DFT results

amorphous WO3 with 4.1 OH per nm² (a model of tungsten's native oxide), carrying the product of Ru(PhEt)(Et-chd) → Ru(PhEt)* + Et-chd, reaction Ru(PhEt)* + H2 → RuH(PhEt)* + H* (with that H on an atom that held the fragment), 1.46 nm² cell, gas at 10 Pa; transition-state theory on r²SCAN+rVV10 (remark: not checked against measurements; a lower path may exist; one patch of a glass that a learned potential made; the precursor's own reaction is doubtful); Arrhenius activation energy of the reaction from the adsorbed state at 250 °C 0.57 eV; log10(A / s⁻¹) for the reaction from the adsorbed state at 250 °C 12.2; common logarithm of the forward reaction rate coefficient (per second, from the adsorbed state) at 250 °C 6.7; log10(k_rev/s⁻¹) at 250 °C 8.8; log10 of the site-normalized forward reaction rate in s⁻¹ at 250 °C, treating the reaction as irreversible -1.1
amorphous HfO₂ surface with an OH density of 6.7 nm⁻², reaction Hf(NEtMe)4 → HfC12H32N4(H)* (in which the surface's O-H bond parts, with what it took from the surface in brackets; Hf(NEtMe)4 = tetrakis(ethylmethylamido)hafnium) at a full inhibitor layer of bis(dimethylamino)dimethylsilane (bound by SiMe2(NMe2)2 + H* → SiC4H12N* + C2H7N; 1.7 per nm²), 1.19 nm² cell, gas at 10 Pa; transition-state theory on rev-vdW-DF2//r²SCAN+rVV10 (remark: not checked against measurements; a product has no bond to the surface, and might desorb; one patch of a glass that a learned potential made; with estimated vibrations); log10(k_rev/s⁻¹) at 250 °C 11.7
bare Pt(111), H2O adsorbed on a full inhibitor layer of acetylacetone (enol) (bound by Hacac → C5H7O2* + ½ H2; 2.4 per nm²), 1.67 nm² cell; RPBE//r²SCAN+rVV10 (remark: r2SCAN+rVV10 missed its lab check on layers' densities and losses); molecular adsorption energy, E(surface + molecule) − E(surface) − E(molecule) 0.16 eV
(0001) surface of wurtzite CoO bearing 5.7 bridging OH groups per square nanometre, representing cobalt native oxide, MoCl5 adsorbed on a full inhibitor layer of butylphosphonic acid (bound by BuPO3H2 → PC4H10O3* + H*; 2.8 per nm²), 1.40 nm² cell; optB88-vdW//r²SCAN+rVV10 (remark: not checked against measurements; this method nearly closes the oxide's gap); molecular adsorption energy, E(surface + molecule) − E(surface) − E(molecule) -2.00 eV
O-terminated TiN(111) with 1 ML O on the sites of the next N layer and H on 1/3 of the O atoms, reaction O-H* + Hf(OiPr)4 → O-Hf(OiPr)3* + iPrOH (Hf(OiPr)4 = tetraisopropoxohafnium), 1.62 nm² cell, gas at 10 Pa; transition-state theory on rev-vdW-DF2//r²SCAN+rVV10 (remark: this method missed its lab check on sticking probabilities; a lower path may exist); Arrhenius activation energy of the reaction from the adsorbed state at 250 °C 0.10 eV; common logarithm of the forward reaction rate coefficient (per second, from the adsorbed state) at 250 °C 11.5; log10 of the reaction probability at 250 °C 0.0
bare (111) face of copper, (ethylcyclopentadienyl)(pyrrolyl)ruthenium adsorbed on a full inhibitor layer of aniline (bound by aniline → C6H6N* + ½ H2; 5.4 per nm²), less one molecule per cell,, 1.48 nm² cell; r²SCAN+rVV10 (remark: not checked against measurements); molecular adsorption energy, E(surface + molecule) − E(surface) − E(molecule) -0.60 eV
bare CoSi₂(111) slab with a Si-Co-Si top trilayer, reaction Hf(NMe2)4 → C8H23HfN4* + H* (by C-H scission; Hf(NMe2)4 = tetrakis(dimethylamido)hafnium) at a full inhibitor layer of butanethiol (bound by BuSH → C4H9S* + H*; 3.6 per nm²), 1.10 nm² cell, gas at 10 Pa; transition-state theory on rev-vdW-DF2//r²SCAN+rVV10 (remark: not checked against measurements; from a constrained structure, not a true saddle; with estimated vibrations); Arrhenius activation energy of the reaction from the adsorbed state at 250 °C 2.04 eV; common logarithm of the forward reaction rate coefficient (per second, from the adsorbed state) at 250 °C -13.2; log10 of the reaction probability at 250 °C -26.3
bare (110) face of tungsten, reaction [C3H5O]* + HfCl4 → Cl* + [C3H5O]HfCl3 at a full inhibitor layer of acetone (bound by acetone → C3H5O* + ½ H2; 4.7 per nm²), 1.48 nm² cell; rev-vdW-DF2//r²SCAN+rVV10 (remark: not checked against measurements); net reaction energy with reactants and products at infinite separation -0.09 eV
disordered RuO₂/Ru(0001) with 3.8 OH nm⁻², a stand-in for ruthenium's native oxide, reaction CoCp2 → C10H9Co* + H* (by C-H scission, and then H2O leaves to the gas, taking the surface's OH with it; CoCp2 = bis(cyclopentadienyl)cobalt), 1.57 nm² cell; RPBE//r²SCAN+rVV10 (remark: r2SCAN+rVV10 missed its lab check on barriers; its electronic state is in doubt; one patch of a glass that a learned potential made); apparent activation energy relative to the separated reactants 0.92 eV
amorphous MoO₃ with 4.1 OH/nm² (model of the native oxide on Mo), reaction [C4H12NSi]* + Ru(tmm)(CO)3 → [C4H12NSi]Ru(tmm)(CO)2* + CO (Ru(tmm)(CO)3 = tricarbonyl(trimethylenemethane)ruthenium) at a full inhibitor layer of bis(dimethylamino)dimethylsilane (bound by SiMe2(NMe2)2 + H* → SiC4H12N* + C2H7N; 2.0 per nm²), 1.46 nm² cell; optB88-vdW//r²SCAN+rVV10 (remark: not checked against measurements; an unconfirmed saddle; one patch of a glass that a learned potential made); apparent activation energy relative to the separated reactants 0.99 eV; activation energy from the adsorbed state 1.75 eV
amorphous Ta₂O₅ surface with an OH density of 4.7 nm⁻², reaction O-H* + Mo(MeCp)(CO)2(NO) → O-Mo(CO)2(NO)* + MeCpH (Mo(MeCp)(CO)2(NO) = dicarbonyl(methylcyclopentadienyl)(nitrosyl)molybdenum), 1.27 nm² cell, gas at 10 Pa; transition-state theory on ωB97M-V//r²SCAN+rVV10 (remark: r2SCAN+rVV10 missed its lab check on sticking probabilities; an upper limit; one patch of a glass that a learned potential made; the slab has a lower form); log10(net TOF / s⁻¹) at 150 °C, without competing reactions -5.7; log10(net TOF / s⁻¹) at 250 °C, without competing reactions -3.6; log10(net TOF / s⁻¹) at 350 °C, without competing reactions -3.3; log10(net TOF / s⁻¹) at 450 °C, without competing reactions -3.1
bare Co(0001), reaction Mo(NtBu)2(NMe2)2 → Mo(NtBu)2(NMe2)* + NMe2* (Mo(NtBu)2(NMe2)2 = bis(tert-butylimido)bis(dimethylamido)molybdenum), 1.47 nm² cell; rev-vdW-DF2//r²SCAN+rVV10 (remark: r2SCAN+rVV10 missed its lab check on barriers; from a constrained structure, not a true saddle); activation energy from the adsorbed state 0.12 eV; apparent activation energy relative to the separated reactants -2.07 eV
amorphous SiO₂ surface with an OH density of 4.1 nm⁻², reaction O-H* + Ru(EtCp)2 → O-Ru(EtCp)* + EtCpH (Ru(EtCp)2 = bis(ethylcyclopentadienyl)ruthenium) at a full inhibitor layer of acetic acid (bound by AcOH + OH* → C2H3O2* + H2O; 3.4 per nm²), less one molecule per cell,, 1.45 nm² cell, gas at 10 Pa; transition-state theory on optB88-vdW//r²SCAN+rVV10 (remark: not checked against measurements; one patch of a glass that a learned potential made; the slab has a lower form; with estimated vibrations); log10(net TOF / s⁻¹) at 150 °C, without competing reactions -13.7; log10(net TOF / s⁻¹) at 250 °C, without competing reactions -11.7
amorphous Al₂O₃ with 7.2 OH per nm², carrying the product of O-H* + MoOF₄ → O-MoOF₃* + HF, reaction MoOF3* + H2 → MoHF3(OH)*, 1.11 nm² cell, gas at 10 Pa; transition-state theory on rev-vdW-DF2//r²SCAN+rVV10 (remark: not checked against measurements; a lower path may exist; one patch of a glass that a learned potential made; the slab has a lower form; with estimated vibrations); common logarithm of the forward reaction rate coefficient (per second, from the adsorbed state) at 250 °C -9.5
bare (0001) face of ruthenium, reaction Ru(tmm)(CO)3 → C7H5O3Ru* + H* (by C-H scission; Ru(tmm)(CO)3 = tricarbonyl(trimethylenemethane)ruthenium) at a full inhibitor layer of FC6H4NH2 (bound by FC6H4NH2 → C6H5NF* + ½ H2; 2.5 per nm²), less one molecule per cell,, 1.57 nm² cell; rev-vdW-DF2//r²SCAN+rVV10 (remark: not checked against measurements); reaction energy from the separated reactants to the adsorbed products -1.60 eV
amorphous Si3N4 with 4.3 NH2 and 4.3 NH per nm², carrying the product of N-H* + Ru(EtCp)(NC4H4) → N-Ru(EtCp)* + pyrrole, reaction Ru(EtCp)* + H2 → RuH* + EtCpH, 1.16 nm² cell, gas at 10 Pa; transition-state theory on rev-vdW-DF2//r²SCAN+rVV10 (remark: not checked against measurements; a lower path may exist; its edge-sharing tetrahedra may be unusually reactive; one patch of a glass that a learned potential made; the precursor's own reaction is doubtful; the saddle covers only part of the step; the slab has a lower form; with estimated vibrations); common logarithm of the forward reaction rate coefficient (per second, from the adsorbed state) at 250 °C 2.1
bare (110) face of molybdenum, reaction MoF6 → MoF5* + F* at a full inhibitor layer of 3-hexyne (bound by hexyne → C6H9* + ½ H2; 3.3 per nm²), 1.54 nm² cell, gas at 10 Pa; transition-state theory on optB88-vdW//r²SCAN+rVV10 (remark: not checked against measurements; from a constrained structure, not a true saddle; the adsorbed precursor is ionized, so this holds only at about one per cell; the rate leaves out the wait in a deeper state, so may be far too fast; the top may be a constrained point on the way into the layer; with estimated vibrations); Arrhenius activation energy of the reaction from the adsorbed state at 400 °C 0.96 eV; log10 of the site-normalized forward reaction rate in s⁻¹ at 400 °C, treating the reaction as irreversible 3.3
hydroxylated hexagonal La2O3(0001), with 10.0 OH per nm², reaction [C4H9S]* + MoCl5 → Cl* + [C4H9S]MoCl4 at a full inhibitor layer of butanethiol (bound by BuSH + OH* → C4H9S* + H2O; 5.8 per nm²), less one molecule per cell,, 1.20 nm² cell; HSE06-D3(BJ)//r²SCAN+rVV10 (remark: not checked against measurements; in the adsorbed product the ligand only bridges to the surface; other bonds change too; the slab has a lower form; the surface has many forms, and lower ones may exist); reaction energy from the separated reactants to the adsorbed products -1.46 eV
bare TaN(100) (cubic, distorted), reaction Hf(NMe2)4 → C8H23HfN4* + H* (by C-H scission, with the H going to the surface's N; Hf(NMe2)4 = tetrakis(dimethylamido)hafnium), 1.54 nm² cell; optB88-vdW//r²SCAN+rVV10 (remark: not checked against measurements; a structure isn't fully relaxed; its electronic state is in doubt; the ideal slab's distortion is peculiar to this cell); reaction energy from the separated reactants to the adsorbed products -2.54 eV
adsorbate-free Ge(100) with p(2×2) dimer buckling, reaction Si2H6 → SiH3* + SiH3*, 1.28 nm² cell, gas at 10 Pa; transition-state theory on r²SCAN+rVV10 (remark: this method missed its lab check on sticking probabilities; a higher saddle may lie on the way; a lower path may exist; an unconfirmed saddle; with estimated vibrations); log10(A / s⁻¹) for the reaction from the adsorbed state at 250 °C 11.4; common logarithm of the forward reaction rate coefficient (per second, from the adsorbed state) at 250 °C 4.1
H-passivated Si(110) with a single H bonded to every outermost Si atom, reaction Si-H* + MoCl5 → Si-Cl* + MoHCl4, 1.25 nm² cell; optB88-vdW//r²SCAN+rVV10 (remark: r2SCAN+rVV10 missed its lab check on barriers); activation energy from the adsorbed state 0.91 eV; apparent activation energy relative to the separated reactants 0.27 eV